Calculated properties

crystal  case  theory  largest C-Ge-N angle [degrees]
gaseous GeMe3(NCO)⁺  doublet, cation of: (isocyanato)trimethylgermane  ωB97X-D3(BJ)  115